Formula & Case & Functional & Cu-C distance (center to ligand) [Å] & C-Cu-C angle [degrees] \\
\hline
gaseous Cu(CO)3⁻ & singlet, anion of: tricarbonylcopper & ωB97X-D3(BJ) & 1.824 & 120 \\